Zn2SiO4 with an amorphous structure, reaction Si-O + H2O → Si-OH + H-O of one molecule with one Si-O bond, at one 1.59 Å bond picked for a low product, with the attacked Si bonded to 4 O, and the leaving O to 1 Si and 1 Zn at an angle of 145° to the bond, in the product
functional: r²SCAN+rVV10
remark: a learned potential made the glass; other bonds change too; the molecule splits at another bond first
Bader charge on Si at the site of attack: 3.23 e
Bader charge on the leaving O atom: -1.26 e
Bader charge of the oxygen from the molecule: -1.47 e
Bader effective charge of the H atom that undergoes transfer: 0.62 e

Si4O5N2 with an amorphous structure, reaction Si-O + HF → Si-F + H-O of one molecule with one Si-O bond, one typical site, d(Si–O) = 1.62 Å, ∠Si–O–Si = 131°, attacked Si coordination 4 O, leaving O coordination 2 Si, molecule not yet present
functional: r²SCAN+rVV10
remark: a learned potential made the glass
Bader charge on Si at the site of attack: 3.27 e
Bader charge on the leaving O atom: -1.63 e

amorphous SiO_x (x = 1.75) in a supercell of composition Si40O70, reaction Si-O + HF → Si-F + H-O of one molecule with one Si-O bond, one typical site, d(Si–O) = 1.62 Å, ∠Si–O–Si = 125°, attacked Si coordination 4 O, leaving O coordination 2 Si, molecule not yet present
functional: r²SCAN+rVV10
remark: the glass is a bond-switching model
Bader charge on Si at the site of attack: 3.26 e
Bader charge on the leaving O atom: -1.63 e

Al2SiO5 with an amorphous structure, reaction Si-O + HF → Si-F + H-O of one molecule with one Si-O bond, at one 1.58 Å bond picked for a low transition state, with the attacked Si bonded to 4 O, and the leaving O to 1 Si and 1 Al at an angle of 142° to the bond, before the molecule comes
functional: r²SCAN+rVV10
remark: a learned potential made the glass
Bader charge on Si at the site of attack: 3.24 e
Bader charge on the leaving O atom: -1.62 e

hydrogenated amorphous silicon carbonitride (SiCN:H) with 39% H (modelled as Si36N22C28H54), reaction Si-CH3 + HBr → Si-Br + CH4 of one molecule with one Si-CH3 bond, at one 1.87 Å bond picked as typical, with the attacked Si bonded to 1 H and 3 C, and the leaving C to 3 H and 1 Si at angles of 105°, 113° and 114° to the bond, before the molecule comes
functional: r²SCAN+rVV10
remark: the glass is a bond-switching model
Bader charge on Si at the site of attack: 2.74 e
Bader charge on the leaving C atom: -0.72 e

FSG (SiOF) with 7 at.% F (modeled as Si36F8O68), reaction Si-O + H2O → Si-OH + H-O of one molecule with one Si-O bond, at one 1.62 Å bond picked for a low transition state, with the attacked Si bonded to 1 F and 3 O, and the leaving O to 2 Si at an angle of 135° to the bond, with the molecule beside it, before it reacts
functional: r²SCAN+rVV10
remark: the glass is a bond-switching model
Bader charge on Si at the site of attack: 3.28 e
Bader charge on the leaving O atom: -1.63 e
Bader charge of the oxygen from the molecule: -1.24 e
Bader effective charge of the H atom that undergoes transfer: 0.63 e

organosilicate glass (SiCOH) with one methyl group to three Si (modelled as Si30C10O55H30), reaction Si-CH3 + H2O → Si-OH + CH4 of one molecule with one Si-CH3 bond, at one 1.83 Å bond picked for a low product, with the attacked Si bonded to 3 O and 1 C, and the leaving C to 3 H and 1 Si at angles of 109°, 112° and 113° to the bond, before the molecule comes
functional: r²SCAN+rVV10
remark: the glass is a bond-switching model
Bader charge on Si at the site of attack: 3.15 e
Bader charge on the leaving C atom: -0.79 e

Si-rich hydrogenated amorphous silicon nitride (a-SiN:H, 13 at.% H, Si52N56H16 supercell), reaction Si-Si + HF → Si-F + H-Si of one molecule with one Si-Si bond, at one 2.56 Å bond picked for a low transition state, with the attacked Si bonded to 1 H, 2 N and 1 Si, and the leaving Si to 1 N and 3 Si at angles of 89°, 118° and 126° to the bond, with the molecule beside it, before it reacts
functional: r²SCAN+rVV10
remark: the glass is a bond-switching model
Bader charge on Si at the site of attack: 2.16 e
Bader charge on the leaving Si atom: 0.88 e
Bader charge of the fluorine from the molecule: -0.82 e
Bader effective charge of the H atom that undergoes transfer: 0.72 e

OH-containing amorphous SiO2 (OH/Si molar ratio 1/6, cell composition Si36O75H6), reaction Si-O + HF → Si-F + H-O of one molecule with one Si-O bond, one typical site, d(Si–O) = 1.61 Å, ∠Si–O–Si = 156°, attacked Si coordination 4 O, leaving O coordination 2 Si, molecule not yet present
functional: r²SCAN+rVV10
remark: the glass is a bond-switching model
Bader charge on Si at the site of attack: 3.27 e
Bader charge on the leaving O atom: -1.63 e

amorphous SiC:H with a hydrogen content of 42 at.% (simulation cell Si40C44H60), reaction Si-CH3 + H2O → Si-OH + CH4 of one molecule with one Si-CH3 bond, at one 1.85 Å bond picked for a low transition state, with the attacked Si bonded to 4 C, and the leaving C to 3 H and 1 Si at angles of 105°, 111° and 116° to the bond, in the product
functional: r²SCAN+rVV10
remark: the glass is a bond-switching model
Bader charge on Si at the site of attack: 2.90 e
Bader charge of the oxygen from the molecule: -1.45 e

OSG network (SiCOH) of composition Si32C16O48H32 whose bridging units are 25% CH2, reaction Si-O + H2 → Si-H + H-O of one molecule with one Si-O bond, after reaction at a typical 1.63 Å bond between the Si under attack (4 O neighbors) and the leaving O (2 Si neighbors, bond angle 128°)
functional: r²SCAN+rVV10
remark: the glass is a bond-switching model
Bader charge on Si at the site of attack: 3.13 e
Bader charge on the leaving O atom: -1.48 e
net atomic charge of the molecule's attacking H from Bader analysis: -0.67 e
Bader effective charge of the H atom that undergoes transfer: 0.65 e

a-SiBCN containing 8 at.% H (Si28B24N54C8H10 cell), reaction Si-C + H2 → Si-H + H-C of one molecule with one Si-C bond, pre-reaction complex at one representative 1.9 Å Si–C bond, attacked Si coordinated by 3 N and 1 C, leaving C by 2 B and 2 Si at 99°, 107° and 119° to that bond
functional: r²SCAN+rVV10
remark: the glass is a bond-switching model
Bader charge on Si at the site of attack: 3.00 e
Bader charge on the leaving C atom: -2.74 e
net atomic charge of the molecule's attacking H from Bader analysis: -0.05 e
Bader effective charge of the H atom that undergoes transfer: 0.04 e

amorphous silicon nitride with 20 at.% incorporated H (SiN:H, simulated as Si44N62H26), reaction Si-N + HF → Si-F + H-N of one molecule with one Si-N bond, at one 1.76 Å bond picked as typical, with the attacked Si bonded to 4 N, and the leaving N to 1 H and 2 Si at angles of 103° and 121° to the bond, with the molecule beside it, before it reacts
functional: r²SCAN+rVV10
remark: the glass is a bond-switching model
Bader charge on Si at the site of attack: 3.08 e
Bader charge on the leaving N atom: -1.93 e
Bader charge of the fluorine from the molecule: -0.81 e
Bader effective charge of the H atom that undergoes transfer: 0.70 e

amorphous SiO_x (x = 1.5) in a supercell of composition Si44O66, reaction Si-Si + HF → Si-F + H-Si of one molecule with one Si-Si bond, at one 2.32 Å bond picked as typical, with the attacked Si bonded to 3 O and 1 Si, and the leaving Si to 2 O and 2 Si at angles of 97°, 109° and 130° to the bond, before the molecule comes
functional: r²SCAN+rVV10
remark: the glass is a bond-switching model
Bader charge on Si at the site of attack: 2.40 e
Bader charge on the leaving Si atom: 1.58 e

methylated silica glass (SiCOH) with three Si atoms for every two methyl groups (simulation cell Si27C18O45H54), reaction Si-CH3 + H2S → Si-SH + CH4 of one molecule with one Si-CH3 bond, product formed by breaking one 1.83 Å Si-C bond singled out for a low TS, attacked Si center bearing 3 O and 1 C, outgoing C attached to 3 H and 1 Si with its other bonds 111°, 111° and 111° from the one that breaks
functional: r²SCAN+rVV10
remark: the glass is a bond-switching model
Bader charge on Si at the site of attack: 3.13 e
Bader charge of the sulfur from the molecule: -0.69 e

amorphous SiO2 of ordinary density, built by bond switching, reaction Si-O + HF → Si-F + H-O of one molecule with one Si-O bond, at one 1.62 Å bond picked as typical, with the attacked Si bonded to 4 O, and the leaving O to 2 Si at an angle of 157° to the bond, before the molecule comes
functional: r²SCAN+rVV10
remark: the glass is a bond-switching model
Bader charge on Si at the site of attack: 3.27 e
Bader charge on the leaving O atom: -1.65 e

phosphosilicate glass with one P to eight Si (modelled as Si32P4O74), reaction Si-O + HCl → Si-Cl + H-O of one molecule with one Si-O bond, at one 1.63 Å bond picked as typical, with the attacked Si bonded to 4 O, and the leaving O to 2 Si at an angle of 156° to the bond, in the product
functional: r²SCAN+rVV10
remark: the glass is a bond-switching model
Bader charge on Si at the site of attack: 3.20 e
Bader charge on the leaving O atom: -1.47 e
Bader charge of the chlorine from the molecule: -0.77 e
Bader effective charge of the H atom that undergoes transfer: 0.66 e

hydrogenated a-Si containing 10 atomic percent hydrogen (represented by H12Si108), reaction Si-H + H2 → Si-H + H2 of one molecule with one Si-H bond, at one 1.5 Å bond picked as typical, with the attacked Si bonded to H at 1.50, Si at 2.38, Si at 2.39 and Si at 2.41 Å, and the leaving H to 1 Si, in the product
functional: r²SCAN+rVV10
remark: a learned potential made the glass
Bader charge on Si at the site of attack: 0.61 e
net atomic charge of the molecule's attacking H from Bader analysis: -0.64 e

organosilica glass (SiCOH) with equimolar CH3 and Si (model composition Si22C22O33H66), reaction Si-CH3 + H2 → Si-H + CH4 of one molecule with one Si-CH3 bond, pre-reaction complex at one representative 1.84 Å Si–C bond, attacked Si coordinated by 3 O and 1 C, leaving C by 3 H and 1 Si at 111°, 111° and 111° to that bond
functional: r²SCAN+rVV10
remark: the glass is a bond-switching model
Bader charge on Si at the site of attack: 3.16 e
Bader charge on the leaving C atom: -0.73 e
net atomic charge of the molecule's attacking H from Bader analysis: -0.02 e
Bader effective charge of the H atom that undergoes transfer: 0.02 e

CaMgSi2O6 with an amorphous structure, reaction Si-O + H2O → Si-OH + H-O of one molecule with one Si-O bond, molecular precursor state at one 126° Si–O–Si bridge selected for a low transition state, bond to be broken 1.7 Å, 5 O on the attacked Si, 2 Si on the leaving O
functional: r²SCAN+rVV10
remark: a learned potential made the glass; other bonds change too
Bader charge on Si at the site of attack: 3.25 e
Bader charge on the leaving O atom: -1.60 e
Bader charge of the oxygen from the molecule: -1.40 e
Bader effective charge of the H atom that undergoes transfer: 0.67 e

Si3N4 with an amorphous structure, reaction Si-N + H2S → Si-SH + H-N of one molecule with one Si-N bond, in the absence of the molecule, at one typical unreacted 1.74 Å bond, where the Si to be attacked has 4 N ligands and the leaving N binds 3 Si at 109° and 130° to that bond
functional: r²SCAN+rVV10
remark: a learned potential made the glass
Bader charge on Si at the site of attack: 3.10 e
Bader charge on the leaving N atom: -2.32 e

a-SiOCN containing 11 at.% H (Si40O40N18C10H14 cell), reaction Si-N + NH3 → Si-NH2 + H-N of one molecule with one Si-N bond, at one 1.77 Å bond picked as typical, with the attacked Si bonded to 1 O and 3 N, and the leaving N to 3 Si at angles of 119° and 122° to the bond, at the transition state
functional: r²SCAN+rVV10
remark: the glass is a bond-switching model; the highest of 2 saddles
Bader charge on Si at the site of attack: 3.08 e
Bader charge on the leaving N atom: -2.10 e
Bader charge of the nitrogen from the molecule: -1.54 e
Bader effective charge of the H atom that undergoes transfer: 0.49 e

Si2N2O with an amorphous structure, reaction Si-N + NH3 → Si-NH2 + H-N of one molecule with one Si-N bond, in the pre-reaction complex at one representative 1.75 Å Si–N bond, attacked Si coordinated by 4 N, leaving N by 3 Si at 90° and 151° to that bond
functional: r²SCAN+rVV10
remark: a learned potential made the glass; other bonds change too
Bader charge on Si at the site of attack: 3.10 e
Bader charge on the leaving N atom: -2.29 e
Bader charge of the nitrogen from the molecule: -1.45 e
Bader effective charge of the H atom that undergoes transfer: 0.46 e

Na2Si2O5 with an amorphous structure, reaction Si-O + H2O → Si-OH + H-O of one molecule with one Si-O bond, at one 1.57 Å bond picked for a low transition state, with the attacked Si bonded to 4 O, and the leaving O to 1 Si and 3 Na at angles of 92°, 100° and 147° to the bond, with the molecule beside it, before it reacts
functional: r²SCAN+rVV10
remark: a learned potential made the glass; other bonds change too
Bader charge on Si at the site of attack: 3.22 e
Bader charge on the leaving O atom: -1.60 e
Bader charge of the oxygen from the molecule: -1.33 e
Bader effective charge of the H atom that undergoes transfer: 0.64 e